First-principles data

crystal  theory  remark  lg(kf/s⁻¹) at 200 °C, site-normalised, unit coverages  lg(kf/s⁻¹) at 300 °C, site-normalised, unit coverages  lg(kf/s⁻¹) at 400 °C, site-normalised, unit coverages  log10 of the site-normalized backward rate constant in s⁻¹ at unit coverages, 300 °C
HI_ads + O_ads → OH_ads + I_ads on nickel-terminated δ-Ni2Si(100) (lattice constants b < a < c)  harmonic transition-state theory on r2SCAN+rVV10//rev-vdW-DF2  the same calculation in rev-vdW-DF2 missed its lab check on barriers  11.7  11.8  11.8  -1.5